| formula | space group | functional | formation energy [eV per atom] |
|---|---|---|---|
| rhombohedral Li2PtSi3 | R-3m | r²SCAN | -0.34 |